## Na on AlSb(110)
r²SCAN with HSE06 band edges results
remark: this method failed a lab check: a barrier's change between two contacts on one III–V crystal; this method failed a lab check: a barrier's change between two nitrides or other such compounds on Si or Ge
electron barrier: 0.660 eV
hole barrier: 0.911 eV

## P4132 Ta3Al2C(110) on F-43m BeS(110)
r²SCAN+rVV10 with HSE06 band edges results
remark: this method failed a lab check: a barrier's change between two metals on one substrate
electron barrier: 1.51 eV
hole barrier: 2.57 eV

## 1L MoS2 in contact with Tl (10-10)
r²SCAN+rVV10 with HSE06 band edges results
remark: this method failed a lab check: a barrier's change between two contacts, against spectra
electron barrier: 0.249 eV
hole barrier: 1.83 eV

## SnF4 (001) [I4/mmm] with a NdCd (100) [Pm-3m] overlayer
r²SCAN+rVV10 with HSE06 band edges results
remark: this method failed a lab check: a barrier's change between two metals on one substrate; 4f levels left out
electron barrier: 0.0193 eV
hole barrier: 5.52 eV

## Pm-3m RuAl(100) on Pnma SrHfO3(010)
r²SCAN+rVV10 with HSE06 band edges results
remark: this method failed a lab check: a barrier's change between two metals on one substrate
electron barrier: 2.84 eV
hole barrier: 2.90 eV

## Mo on CdSe (000-1)
r²SCAN with HSE06 band edges results
remark: this method failed a lab check: a barrier's change between two contacts on one III–V crystal; this method failed a lab check: a barrier's change between two nitrides or other such compounds on Si or Ge
electron barrier: -0.0502 eV
hole barrier: 1.47 eV

## Sr-terminated SrZrO3 (101)/Pd (111) interface
r²SCAN+rVV10 with HSE06 band edges results
electron barrier: 2.64 eV

## SnF3 (100) [Fm-3m] with an Au (100) [Fm-3m] overlayer
r²SCAN+rVV10 with HSE06 band edges results
remark: this method failed a lab check: a barrier's change between two metals on one substrate
electron barrier: 1.37 eV
hole barrier: 2.60 eV

## HgF2 (110) [Fm-3m] with a Co2FeSi (110) [Fm-3m] overlayer
r²SCAN+rVV10 with HSE06 band edges results
remark: this method failed a lab check: a barrier's change between two metals on one substrate
electron barrier: -0.326 eV
hole barrier: 2.81 eV

## AlN (10-10) [P6_3mc] with a NbB (010) [Cmcm] overlayer
r²SCAN+rVV10 with HSE06 band edges results
remark: this method failed a lab check: a barrier's change between two metals on one substrate
electron barrier: 2.05 eV
hole barrier: 3.59 eV

## ZnF2 (110) [P4_2/mnm] with a NiB (010) [Cmcm] overlayer
r²SCAN+rVV10 with HSE06 band edges results
remark: this method failed a lab check: a barrier's change between two metals on one substrate
electron barrier: 1.14 eV
hole barrier: 5.01 eV

## Lu on BP (001)
r²SCAN with HSE06 band edges results
remark: this method failed a lab check: a barrier's change between two contacts on one III–V crystal; this method failed a lab check: a barrier's change between two nitrides or other such compounds on Si or Ge
electron barrier: 0.650 eV
hole barrier: 1.30 eV

## KMgF3 (100) [Pm-3m] with an YB6 (110) [Pm-3m] overlayer
r²SCAN+rVV10 with HSE06 band edges results
remark: this method failed a lab check: a barrier's change between two metals on one substrate
electron barrier: 2.62 eV
hole barrier: 7.17 eV

## KMgH3 (100) [Pm-3m] with a PtSb (10-10) [P6_3/mmc] overlayer
r²SCAN+rVV10 with HSE06 band edges results
remark: this method failed a lab check: a barrier's change between two metals on one substrate
electron barrier: 1.32 eV
hole barrier: 2.29 eV

## Ru on InP (110)
r²SCAN with HSE06 band edges results
remark: this method failed a lab check: a barrier's change between two contacts on one III–V crystal; this method failed a lab check: a barrier's change between two nitrides or other such compounds on Si or Ge
electron barrier: 0.0588 eV
hole barrier: 1.28 eV
expt.: Ru on InP: Schottky barrier for holes = 0.85 eV (p-type, in hydrogen atmosphere)

## a-AlLuO3 on top of GaN
r²SCAN with hybrid band edges results
remark: a learned potential made the glass; this method failed a lab check: barrier for electrons
electron barrier: 1.91 eV

## HfSiO4 (100)/Ag (111) interface
r²SCAN+rVV10 with HSE06 band edges results
electron barrier: 2.48 eV

## NbB2 on Si(001)
r²SCAN with HSE06 band edges results
remark: this method failed a lab check: a barrier's change between two nitrides or other such compounds on Si or Ge
electron barrier: 0.423 eV
hole barrier: 0.696 eV

## LiF (100) [Fm-3m] with a CaAg (010) [Cmcm] overlayer
r²SCAN+rVV10 with HSE06 band edges results
remark: this method failed a lab check: a barrier's change between two metals on one substrate
electron barrier: 3.74 eV
hole barrier: 8.10 eV

## Yb on BAs (001)
r²SCAN with HSE06 band edges results
remark: this method failed a lab check: a barrier's change between two contacts on one III–V crystal; this method failed a lab check: a barrier's change between two nitrides or other such compounds on Si or Ge
electron barrier: 1.25 eV
hole barrier: 0.508 eV

## PtSi on In2AsP (110)
r²SCAN with HSE06 band edges results
remark: this method failed a lab check: a barrier's change between two contacts on one III–V crystal; this method failed a lab check: a barrier's change between two nitrides or other such compounds on Si or Ge
electron barrier: -0.170 eV
hole barrier: 0.921 eV

## Fm-3m Cu(111) on R-3c Al2O3(01-12), fit 3
r²SCAN+rVV10 with HSE06 band edges results
remark: this method failed a lab check: a barrier's change between two metals on one substrate
electron barrier: 3.99 eV
hole barrier: 4.21 eV
expt.: Cu on Al2O3 (amorphous): Schottky barrier for electrons = 3.6 eV (ALD film on (100) Si, not crystallized, internal photoemission)

## ZrO2 (101) [P4_2/nmc] with a CoSi (111) [P2_13] overlayer, coincidence cell 2
r²SCAN+rVV10 with HSE06 band edges results
remark: this method failed a lab check: a barrier's change between two metals on one substrate
electron barrier: 1.79 eV
hole barrier: 3.91 eV

## CuAlO2 (01-12) [R-3m] with a FeCo (110) [Pm-3m] overlayer
r²SCAN+rVV10 with HSE06 band edges results
remark: this method failed a lab check: a barrier's change between two metals on one substrate
electron barrier: 1.55 eV
hole barrier: 1.94 eV

## Zn2SnO4 (001) [Imma] [spinel (100)] with an Y2BiO2 (001) [I4/mmm] overlayer
r²SCAN+rVV10 with HSE06 band edges results
remark: this method failed a lab check: a barrier's change between two metals on one substrate
electron barrier: -0.561 eV
hole barrier: 3.38 eV

## GdSi on CdSe (000-1)
r²SCAN with HSE06 band edges results
remark: this method failed a lab check: a barrier's change between two contacts on one III–V crystal; this method failed a lab check: a barrier's change between two nitrides or other such compounds on Si or Ge; 4f levels left out
electron barrier: -0.0985 eV
hole barrier: 1.51 eV

## Ti5Si3 on AlGaAs2 (110)
r²SCAN with HSE06 band edges results
remark: this method failed a lab check: a barrier's change between two contacts on one III–V crystal; this method failed a lab check: a barrier's change between two nitrides or other such compounds on Si or Ge
electron barrier: 0.675 eV
hole barrier: 1.06 eV

## ZnSe (110) [F-43m] with a TaO2 (100) [P4_2/mnm] overlayer
r²SCAN+rVV10 with HSE06 band edges results
remark: this method failed a lab check: a barrier's change between two metals on one substrate
electron barrier: 0.930 eV
hole barrier: 1.41 eV

## P63/mmc Pt2B(0001) on P63/mmc WSe2(0001)
r²SCAN+rVV10 with HSE06 band edges results
remark: this method failed a lab check: a barrier's change between two metals on one substrate
electron barrier: 0.870 eV
hole barrier: 0.546 eV

## Lu3Si5 on Si(001)
r²SCAN with HSE06 band edges results
electron barrier: 0.0483 eV
hole barrier: 1.07 eV

## P63/mmc Ho(10-11) on P63/m Si3N4(10-10)
r²SCAN+rVV10 with HSE06 band edges results
remark: this method failed a lab check: a barrier's change between two metals on one substrate; 4f levels left out
electron barrier: 3.12 eV
hole barrier: 2.67 eV

## NaF (100) [Fm-3m] with a Nb3Ge (100) [Pm-3n] overlayer
r²SCAN+rVV10 with HSE06 band edges results
remark: this method failed a lab check: a barrier's change between two metals on one substrate
electron barrier: 2.44 eV
hole barrier: 6.40 eV